{"formula": "Hf0.5Zr0.5O2, tetragonal, S.G. P42/nmc, 6.25% of cation sites occupied by Ge", "case": "lattice-matched to the polar phase's (111) plane under -2% biaxial strain, own minimum-energy orientation, cation disorder from a single Hf15Zr15Ge2O64 SQS", "xc": "r2SCAN+rVV10", "remark": "the tetragonal cell is distorted, and is tetragonal only on average", "volume per cation site [Å³]": 33.21, "mean in-plane stress (positive if tensile) [GPa]": -2.0}
{"formula": "GaN (wurtzite), In content 33.3% of cation sites", "case": "(0001) epitaxial film, biaxial strain of +3%, alloy modelled by one Ga32In16N48 SQS, spatially uniform P reversal passing through hexagonal BN-like layers", "xc": "r2SCAN+rVV10", "volume per cation site (at the transition state) [Å³]": 24.62, "c/a ratio (at the transition state)": 1.454, "theoretical band gap (at the transition state) [eV]": 1.27}
{"formula": "monoclinic (P21/c) ZrO2 with Ce on 6.25% of the cation sites", "case": "clamped to the polar phase's (111) plane at -3% biaxial strain, in its own lowest orientation, one quasi-random Zr30Ce2O64 cell", "xc": "r2SCAN+rVV10", "volume per cation site [Å³]": 34.51, "mean in-plane stress (positive if tensile) [GPa]": -7.3}
{"formula": "wurtzite Al0.67Sc0.33N with Y on 12.5% of the cation sites", "case": "stress-free, one quasi-random Al26Sc16Y6N48 cell, lowest unconstrained path found for polarization reversal in 48 formula units", "xc": "r2SCAN+rVV10", "volume per cation site (at the transition state) [Å³]": 24.59, "c/a ratio (at the transition state)": 1.437, "theoretical band gap (at the transition state) [eV]": 2.46}
{"formula": "rock salt GaN with Mg on 25% of the cation sites and Hf on 25% of the cation sites", "case": "stress-free, one quasi-random Ga24Mg12Hf12N48 cell", "xc": "r2SCAN+rVV10", "volume per cation site [Å³]": 20.55}
{"formula": "t-phase Hf0.5Zr0.5O2 (P42/nmc) with 9.38% Be (cation-site basis) and 4.69% compensating O vacancies (O-site basis)", "case": "fully relaxed, single Zr15Hf14Be3O61 SQS", "xc": "r2SCAN+rVV10", "volume per cation site [Å³]": 32.89}
{"formula": "t-phase ZrO2 (P42/nmc) with 6.25% Al (cation-site basis) and 1.56% compensating O vacancies (O-site basis)", "case": "lattice-matched to the polar phase's (111) plane under +1% biaxial strain, own minimum-energy orientation, cation disorder from a single Zr30Al2O63 SQS", "xc": "r2SCAN+rVV10", "volume per cation site [Å³]": 33.66, "mean in-plane stress (positive if tensile) [GPa]": 2.4}
{"formula": "wurtzite Al0.75Sc0.25N with La on 16.7% of the cation sites", "case": "(0001) film at -1% biaxial strain, one quasi-random Al28Sc12La8N48 cell, lowest unconstrained path found for polarization reversal in 48 formula units", "xc": "r2SCAN+rVV10", "remark": "the saddle is unconfirmed", "volume per cation site (at the transition state) [Å³]": 25.78, "c/a ratio (at the transition state)": 1.612, "theoretical band gap (at the transition state) [eV]": 2.18}
{"formula": "polar orthorhombic (Pca21) ZrO2 with Sc on 6.25% of the cation sites and compensating vacancies on 1.56% of the O sites", "case": "lattice-matched to the polar phase's (001) plane under +2% biaxial strain, own minimum-energy orientation, cation disorder from a single Zr30Sc2O63 SQS", "xc": "r2SCAN+rVV10", "volume per cation site [Å³]": 34.63, "mean in-plane stress (positive if tensile) [GPa]": 5.7}
{"formula": "polar orthorhombic (Pca21) Hf0.5Zr0.5O2 with Al on 6.25% of the cation sites and compensating vacancies on 1.56% of the O sites", "case": "(001) film, -3% biaxial strain, one Hf15Zr15Al2O63 SQS, lowest-barrier unconstrained switching path found, 32 f.u.", "xc": "r2SCAN+rVV10", "volume per cation site (at the transition state) [Å³]": 31.90, "theoretical band gap (at the transition state) [eV]": 4.02}
{"formula": "orthorhombic Hf0.5Zr0.5O2 (Pbcn, nonpolar) doped with 6.25 cation% Y and 3.12 anion% F", "case": "fully relaxed, single Hf15Zr15Y2O62F2 SQS", "xc": "r2SCAN+rVV10", "volume per cation site [Å³]": 36.81}
{"formula": "t-phase Hf0.5Zr0.5O2 (P42/nmc) with 6.25% Lu (cation-site basis) and 1.56% compensating O vacancies (O-site basis)", "case": "lattice-matched to the polar phase's (111) plane under -2% biaxial strain, own minimum-energy orientation, cation disorder from a single Hf15Zr15Lu2O63 SQS", "xc": "r2SCAN+rVV10", "remark": "the tetragonal cell is distorted, and is tetragonal only on average", "volume per cation site [Å³]": 33.35, "mean in-plane stress (positive if tensile) [GPa]": -2.0}
{"formula": "wurtzite AlN with 4.17% Li and 4.17% V on the cation sublattice", "case": "fully relaxed, single Al44Li2V2N48 SQS", "xc": "r2SCAN+rVV10", "volume per cation site [Å³]": 20.87, "c/a ratio": 1.595, "mean internal parameter u": 0.3826}
{"formula": "polar orthorhombic (Pca21) HfO2 with Ca on 3.12% of the cation sites and compensating vacancies on 1.56% of the O sites", "case": "(001) epitaxial film, biaxial strain of +2%, alloy modelled by one Hf31CaO63 SQS, spatially uniform switching where the spacer layers turn polar and the polar layers turn into spacers", "xc": "r2SCAN+rVV10", "volume per cation site (at the transition state) [Å³]": 34.39, "theoretical band gap (at the transition state) [eV]": 4.20}
{"formula": "AlN (wurtzite), In content 33.3% of cation sites", "case": "unstressed, one Al32In16N48 SQS, uniform polarity inversion across the flat-layer hexagonal state", "xc": "r2SCAN+rVV10", "volume per cation site (at the transition state) [Å³]": 22.82, "c/a ratio (at the transition state)": 1.312, "theoretical band gap (at the transition state) [eV]": 1.94}
{"formula": "tetragonal (P42/nmc) HfO2 with Ce on 12.5% of the cation sites, the dopants occupying adjacent cation planes in turn, normal to the c axis of the polar phase", "case": "Hf28Ce4O64 supercell, zero stress", "xc": "r2SCAN+rVV10", "remark": "the tetragonal cell is distorted, and is tetragonal only on average", "volume per cation site [Å³]": 33.95}